When TiSn₂Se₆ [C2/m, No. 12] is calculated with HSE06, the computed band gap E_g is 0.00 eV.
When MoSTe [C2/m, No. 12] (in the HfSTe lattice) is calculated with rev-vdW-DF2, the computed band gap E_g is 0.00 eV.